First-principles data

In3AsSe3 (Pmn2_1), at 600 K by r2SCAN+rVV10 → frequency ω at which the normalized cumulative κ_L of 100 nm grains reaches 50% 41 cm^-1, frequency ω at which the normalized cumulative κ_L of 100 nm grains reaches 90% 112 cm^-1
GeS2 (P4_2/nmc) by r2SCAN + spin-orbit coupling → intrinsic carrier density at 900 K 9.2e+15 per cm³
Sr2MgAsP (Cmc2_1), negative charge carriers (e⁻) by r2SCAN + spin-orbit coupling → Seebeck coefficient (1e+18 cm⁻³ doping, 900 K) -585 μV K⁻¹, Seebeck coefficient (1e+19 cm⁻³ doping, 900 K) -388 μV K⁻¹, Seebeck coefficient (1e+20 cm⁻³ doping, 900 K) -211 μV K⁻¹, Seebeck coefficient (1e+21 cm⁻³ doping, 900 K) -99 μV K⁻¹
V3O6(AsO4) (P-4m2) by r2SCAN+rVV10 (remark: has imaginary modes; without LO-TO splitting) → maximum zone-center phonon frequency (no LO-TO splitting) 1014 cm^-1
Cr2TiO4 (I4_1/amd), at 300 K by r2SCAN+U → median v_g of heat-carrying phonons along the direction of lowest κ 1.3 km/s, median lifetime of the phonons responsible for heat conduction along the hardest heat-flow direction 9.2 ps
ErBi2O4I (P4/mmm), at 600 K by r2SCAN → κ_L 2.5 W/m-K, monoisotopic lattice thermal conductivity 2.5 W/m-K, κ_ph with boundary scattering for 100 nm grains 2.2 W/m-K, lattice thermal diffusivity 1.2 mm²/s, C_V/V 2.18 MJ/(m³ K), C_v-weighted anharmonic phonon linewidth as % of frequency 7.3
CaAl2Si2O8 (P-3c1), at 600 K by r2SCAN → κ_L 4.8 W/m-K, monoisotopic lattice thermal conductivity 4.8 W/m-K, κ_ph with boundary scattering for 100 nm grains 4.1 W/m-K, lattice thermal diffusivity 1.7 mm²/s, C_V/V 2.79 MJ/(m³ K), C_v-weighted anharmonic phonon linewidth as % of frequency 2.3
CaVP2O7 (P-1) by r2SCAN+U (remark: without LO-TO splitting) → maximum zone-center phonon frequency (no LO-TO splitting) 1179 cm^-1
Ag4SeS (P4mm) by r2SCAN → ion-clamped dielectric constant 7.71, lattice contribution to the static dielectric constant 4.55, RI 2.78, refractive index anisotropy (Δn) 0.319, electronic zero-frequency reflectivity R(0) 0.221, electronic dipole polarizability 23.3 Å³ per formula unit
BPSe4 (I-4) by r2SCAN + spin-orbit coupling → a-axis Seebeck coefficient α_a (undoped, T = 900 K) 134 μV K⁻¹, undoped thermopower at 900 K with ∇T along c 16 μV K⁻¹
GaNbO4 (I-4), negative charge carriers (e⁻) by HSE06 + spin-orbit coupling → Seebeck coefficient (1e+18 cm⁻³ doping, 600 K) -655 μV K⁻¹, Seebeck coefficient (1e+19 cm⁻³ doping, 600 K) -458 μV K⁻¹, Seebeck coefficient (1e+20 cm⁻³ doping, 600 K) -272 μV K⁻¹, Seebeck coefficient (1e+21 cm⁻³ doping, 600 K) -122 μV K⁻¹
HgBeTe2 (Pna2_1) by r2SCAN+rVV10 and r2SCAN (remark: signs depend on the cell's orientation) → piezoelectric stress coefficient e15 0.07 C/m2, piezoelectric stress coefficient e24 0.09 C/m2, piezoelectric stress coefficient e31 0.06 C/m2, piezoelectric stress coefficient e32 0.05 C/m2, piezoelectric stress coefficient e33 0.01 C/m2